Within CHGNet 0.3.0 (machine-learned potential), trigonal Ge3SeTe2 in P3m1 (remark: without LO-TO splitting) is found to have a highest phonon wavenumber at q = 0 (without LO–TO splitting) of 147 cm^-1.
Within vdW-DF2, rhombohedral Hf2B in R3m is found to have an electronic DOS in a window of about ±0.2 eV centered on the Fermi energy of 0.637 states/eV per atom.
monoclinic MgPb2SnSe4 in P2/m was studied in r2SCAN, where its average volume per atom equals 26.7 Å^3/atom.
2H-silicon carbide (+1% uniaxial strain along [11-20], other dimensions held) was studied in SOGGA11-X, where its theoretical energy band gap equals 5.07 eV. Measurements on unstrained SiC (2H, P63mc) find a band gap of 3.2 eV.